Relaxed structures from a DFT study of a regular Si atom (as a self-trapping site) near the interface of SiO2 on the polar faces of 4H-SiC

They can include metastable forms and reference structures, such as a clean host or a free molecule. Learned potentials proposed many of the starting structures, and made any amorphous part.

A periodic cell (C91H8O63Si120, charge -1, net moment 1 μB), relaxed in HSE06:
282
Lattice="11.0972 0 0 -0.4268 11.089 0 -0.8096 0.6209 25.9901" pbc="T T T"
C 4.085 4.642 0.502
C 3.187 7.633 0.63
C 7.988 1.065 0.74
C 4.962 1.64 0.651
C 0.993 5.308 0.73
C 6.18 6.874 0.709
C 8.311 9.03 0.741
C 10.877 0.116 0.784
C 1.909 2.388 0.77
C 10.039 3.059 0.8
C 7.053 3.9 0.791
C 9.208 6.072 0.809
C 0.208 8.296 0.819
C 5.327 9.823 0.787
C 2.341 10.572 0.771
Si 3.654 2.903 1.228
Si 2.775 5.86 1.168
Si 5.757 5.14 1.294
Si 4.895 8.094 1.332
Si 1.92 8.828 1.347
Si 7.059 10.336 1.259
Si 1.483 0.668 1.39
Si 6.617 2.184 1.36
Si 0.629 3.586 1.39
Si 8.759 4.324 1.394
Si -0.204 6.59 1.441
Si 7.878 7.325 1.36
Si 10.01 9.504 1.397
Si 4.058 11.052 1.364
Si 9.658 1.372 1.502
C 2.767 5.848 3.124
C 6.609 2.158 3.244
C 3.637 2.904 3.161
C 5.742 5.118 3.196
C 7.892 7.321 3.241
C 4.893 8.078 3.218
C 1.922 8.811 3.237
C 7.05 10.32 3.189
C 4.052 11.042 3.245
C 1.486 0.674 3.269
C 9.618 1.392 3.337
C 0.636 3.614 3.268
C 8.751 4.362 3.266
C -0.206 6.576 3.294
C 10.02 9.526 3.274
Si 5.324 3.393 3.841
Si 2.358 4.13 3.818
Si 4.463 6.347 3.82
Si 1.513 7.077 3.848
Si 6.607 8.578 3.83
Si 6.188 0.433 3.86
Si 3.202 1.185 3.855
Si 0.226 1.9 3.922
Si 8.313 2.637 3.889
Si 10.46 4.848 3.891
Si 7.451 5.598 3.854
Si 9.596 7.808 3.89
Si 3.623 9.313 3.863
Si 0.636 10.031 3.884
Si 8.739 10.754 3.898
C 5.322 3.384 5.74
C 2.354 4.128 5.729
C 7.45 5.598 5.744
C 4.463 6.347 5.724
C 1.504 7.076 5.743
C 6.599 8.569 5.73
C 6.18 0.42 5.751
C 3.195 1.176 5.757
C 0.21 1.9 5.794
C 8.306 2.635 5.768
C 10.451 4.852 5.768
C 9.594 7.809 5.769
C 3.617 9.307 5.757
C 0.632 10.032 5.775
C 8.732 10.757 5.777
Si 1.491 0.671 6.399
Si 9.586 1.397 6.38
Si 6.593 2.14 6.372
Si 3.622 2.896 6.382
Si 0.649 3.632 6.375
Si 8.735 4.363 6.368
Si 5.737 5.114 6.356
Si 2.772 5.846 6.376
Si -0.207 6.58 6.365
Si 7.872 7.33 6.356
Si 4.894 8.07 6.365
Si 1.917 8.8 6.385
Si 10.018 9.534 6.394
Si 7.022 10.28 6.391
Si 4.046 11.029 6.385
C 9.578 1.393 8.249
C 0.648 3.632 8.25
C 8.733 4.359 8.243
C 5.729 5.114 8.236
C -0.209 6.584 8.238
C 7.864 7.335 8.23
C 1.483 0.673 8.284
C 6.583 2.128 8.252
C 3.618 2.888 8.277
C 2.763 5.843 8.271
C 4.89 8.066 8.258
C 1.911 8.798 8.272
C 10.012 9.537 8.274
C 7.015 10.281 8.28
C 4.039 11.023 8.279
Si 10.041 3.107 8.84
Si 6.992 3.858 8.83
Si 9.164 6.117 8.817
Si 7.874 0.919 8.909
Si 4.885 1.653 8.935
Si 1.913 2.405 8.914
Si 4.035 4.61 8.912
Si 1.056 5.35 8.904
Si 6.166 6.832 8.882
Si 3.192 7.566 8.909
Si 0.199 8.303 8.892
Si 8.295 9.048 8.897
Si 5.31 9.785 8.918
Si 2.336 10.525 8.907
Si -0.664 11.268 8.898
C 10.047 3.093 10.696
C 6.977 3.844 10.678
C 9.158 6.12 10.661
C 7.87 0.921 10.814
C 1.905 2.413 10.812
C 4.034 4.609 10.814
C 1.049 5.346 10.808
C 6.162 6.827 10.775
C 3.19 7.565 10.808
C 0.188 8.295 10.776
C 8.285 9.045 10.787
C 5.303 9.782 10.82
C 2.326 10.525 10.79
C -0.675 11.274 10.782
C 4.876 1.649 10.86
Si 8.727 4.353 11.082
Si 1.467 0.677 11.385
Si 9.577 1.423 11.44
Si 0.598 3.624 11.44
Si 5.767 5.09 11.383
Si -0.263 6.562 11.389
Si 7.877 7.297 11.38
Si 1.893 8.798 11.401
Si 10.003 9.541 11.38
Si 7.01 10.281 11.441
Si 6.599 2.159 11.451
Si 3.595 2.901 11.493
Si 2.762 5.843 11.45
Si 4.896 8.055 11.458
Si 4.018 10.998 11.48
C 8.728 4.335 12.803
C 1.462 0.68 13.229
C 9.998 9.553 13.241
C 5.81 5.073 13.258
C -0.297 6.531 13.285
C 7.89 7.264 13.27
C 1.868 8.793 13.264
C 7.002 10.28 13.329
C 9.564 1.446 13.402
C 6.61 2.169 13.381
C 3.57 2.918 13.446
C 0.551 3.628 13.377
C 2.777 5.857 13.354
C 4.909 8.046 13.391
C 4.009 10.978 13.402
Si 10.184 4.789 13.829
Si 7.628 5.431 13.782
Si 9.582 7.814 13.841
Si 0.602 10.045 13.839
Si 3.141 1.144 13.948
Si 0.202 1.876 13.947
Si 8.345 2.877 13.862
Si 4.554 6.289 13.93
Si 1.41 7.074 13.882
Si 6.649 8.52 13.948
Si 8.715 10.767 13.925
Si 6.151 0.427 14.004
Si 5.338 3.407 13.955
Si 2.23 4.191 14.029
Si 3.542 9.208 14.019
C 8.714 4.4 15.12
H 1.237 7.157 15.325
O 4.821 6.135 15.55
O 9.512 7.944 15.468
O 0.629 10.219 15.466
O 6.027 0.458 15.62
O 2.901 1.035 15.568
O 0.371 1.674 15.593
O 5.5 3.604 15.579
O 1.953 4.467 15.635
O 6.965 8.547 15.571
O 3.314 8.914 15.616
O 8.713 10.497 15.551
Si 8.449 8.99 16.132
Si 1.456 0.554 16.16
H 8.7 4.437 16.205
Si 5.17 4.875 16.53
O 2.424 6.726 17.027
H 10.346 1.776 17.126
Si 2.376 5.12 17.073
Si 3.009 8.245 17.088
Si 6.164 0.699 17.22
O 7.38 1.752 17.395
O 3.844 4.537 17.371
O 6.236 5.178 17.693
O 8.67 8.916 17.697
O 1.03 11.509 17.735
O 4.437 8.2 17.812
O 4.839 1.338 17.887
O 1.9 9.076 17.898
O 6.04 10.345 17.885
O 9.949 1.535 17.968
O 1.492 4.595 18.314
Si 8.552 2.162 18.427
O 8.691 3.787 18.514
Si 5.451 9.073 18.726
O 8.847 6.49 18.752
Si 1.388 10.327 18.817
Si 8.279 7.998 18.97
O 6.675 8.062 19.085
Si 4.493 2.061 19.313
O 2.965 2.603 19.285
Si 5.824 4.902 19.287
O 5.454 3.353 19.467
Si 8.638 5.069 19.509
Si 1.894 3.724 19.64
O 0.004 9.967 19.585
H 4.767 5.804 19.734
O 2.5 10.793 19.82
O 8.165 1.511 19.853
O 4.701 9.536 20.027
O 0.522 3.064 20.175
O 7.165 5.148 20.168
O 8.958 8.631 20.277
O 4.814 1.108 20.551
O 9.755 4.883 20.656
Si 10.064 9.696 20.779
O 2.453 4.688 20.853
Si 3.849 10.64 20.936
Si 8.734 1.214 21.33
Si -0.493 3.656 21.288
O 9.284 11.011 21.309
O 9.623 2.496 21.767
O 1.099 6.737 21.763
O -0.26 9.016 22.037
Si 1.695 5.282 22.157
O 4.974 10.494 22.255
O 7.51 1.078 22.372
O 0.44 4.278 22.479
Si 0.215 7.667 22.744
Si 5.773 11.535 23.118
O 10.006 6.803 23.218
O 2.584 5.506 23.496
O 5.224 1.527 23.822
O 1.152 7.967 24.041
O 8.864 4.472 24.128
O 4.187 3.712 24.247
O 5.123 6.014 24.326
O 3.943 8.178 24.29
O 6.682 8.31 24.305
O 2.643 1.625 24.4
O 9.767 2.025 24.359
O 2.432 10.146 24.375
O 8.803 10.325 24.385
O 0.04 11.275 24.351
Si 9.62 5.891 24.482
O 6.309 10.801 24.471
Si 3.727 5.186 24.599
Si 4.124 2.204 24.741
Si 5.34 7.543 24.827
Si 2.456 8.585 24.764
Si 7.374 9.694 24.883
Si 1.536 11.35 24.915
Si 9.669 11.623 24.909
Si 8.813 3.132 25.064
O -0.074 5.682 25.311
O 7.439 2.203 25.365
O 8.574 6.773 25.366
H 1.014 3.013 25.666
H 6.271 4.502 25.687
H -0.628 8.877 25.715
H 4.483 10.458 25.685
